First-principles data

At the r2SCAN+U+rVV10 level, orthorhombic CsRb₂MoCl₆ (No. 59) shows a cesium 5p occupation number per atom of 6.0, an occupied Cs 5p band center relative to the valence band maximum of -7.16 eV, a rubidium 4p occupation number per atom of 6.0, an occupied Rb 4p band center relative to the valence band maximum of -9.58 eV, a molybdenum 4d occupation number per atom of 4.5 and an occupied Mo 4d band center relative to the valence band maximum of -2.43 eV.

According to r2SCAN meta-GGA, orthorhombic SmV₂O₆(IO₃) (No. 57) has an oxygen 2p occupation number per atom of 4.8 and an occupied O 2p band center relative to the valence band maximum of -2.22 eV.

According to r2SCAN+U, KPuF6 (P-31c) has a fluorine 2p occupation number per atom of 5.4 and an occupied F 2p band center relative to the valence band maximum of -2.08 eV.

At the r2SCAN+U level, triclinic NiCr₂Ti₃(PO₄)₆ (No. 1) shows a nickel 3d occupation number per atom of 8.2, an occupied Ni 3d band center relative to the valence band maximum of -3.75 eV, a chromium 3d occupation number per atom of 4.3, an occupied Cr 3d band center relative to the valence band maximum of -1.99 eV, a titanium 3d occupation number per atom of 1.9 and an occupied Ti 3d band center relative to the valence band maximum of -6.46 eV.